Calculated properties

With PBEsol+U, we obtain for a neutral F interstitial in SrCoAsO6 (P312) (27-atom cell) a total magnetization of the cell of 7 μB and a maximum local spin moment of 3.383 μB.